Computed values

Q: What does r²SCAN+rVV10 give for a P atom (bonded to 3 C and Au) of gaseous trimethyl(trimethylphosphine)gold (AuMe3(PMe3)) (free molecule)?
A: The bond length d(P-C) is 1.82 Å and the bond length d(P-Au) is 2.32 Å.